formula; symmetry; method; hole mass (in the ab plane) [m_e]; hole mass (along c) [m_e]
Ca11(CN2)2N6; P42/mnm; DFT (r2SCAN); 33; 0.74